- gallium nitride (GaN), N-site Ge (Ge_N), charge 0, spin 1/2, about C1 symmetry, nucleus: Ga with 3 N at 1.95 Å and 1 Ge at 2.24 Å, 2.24 Å from the atom with the most spin: r2SCAN on HSE06 geometries (remark: the isotropic part lacks core polarization; in a test radical the isotropic part was over 25% off the all-electron value) ⁶⁹Ga isotropic hyperfine coupling -63.6 MHz, Ga-69 dipolar hyperfine constant A_dip (A∥ = A_iso + 2A_dip) -2.18 MHz